compound; symmetry; theory; result; measured
FeGa2MnNi4; R-3m, #166; DFT (r2SCAN); "density 8.52 g/cm³; energy above competing phases 17 meV/atom; cohesive energy 4.33 eV/atom; states at Fermi level 0.65 per eV per atom"; -
F3O3Tl3W; Cm, #8; r2SCAN+rVV10; "density 8.39 g/cm³; energy above competing phases -28 meV/atom; cohesive energy 4.76 eV/atom"; -
Ba2CoMnO6; Pmma, #51; r2SCAN+U; "density 5.97 g/cm³; energy above competing phases 4 meV/atom"; -
cuprostibite (dicopper antimonide); -; DFT (r2SCAN); "density 8.53 g/cm³; energy above competing phases 31 meV/atom; cohesive energy 3.41 eV/atom; states at Fermi level 0.27 per eV per atom"; density = 8.339 g/cm³
AuCsI4; P2_1/c, #14; r2SCAN+rVV10; "density 5.43 g/cm³; energy above competing phases 17 meV/atom; cohesive energy 2.40 eV/atom"; -
Ca2Fe3NaO9; P-3c1, #165; DFT (r2SCAN); "density 4.48 g/cm³; energy above competing phases 31 meV/atom; cohesive energy 4.97 eV/atom; states at Fermi level 0.09 per eV per atom"; -
ScNbO4 (scandium niobate); I-4m2, #119; DFT (r2SCAN); "density 4.25 g/cm³; energy above competing phases 42 meV/atom; cohesive energy 6.95 eV/atom"; -
Li3O4Os; P2/c, #13; DFT (r2SCAN); "density 6.33 g/cm³; cohesive energy 4.82 eV/atom"; -